Calculated properties

When SrHfPd2 [P4/mmm] is calculated with PBEsol+DMFT, the computed band gap is 0.00 eV. We ran PET-OMAD-S (machine-learned potential) on Ge1 Mg2 Si1 Sr2 [P4mm] (-0.75% [110] uniaxial strain) and found that its average volume per atom is 25.2 Å³ per atom.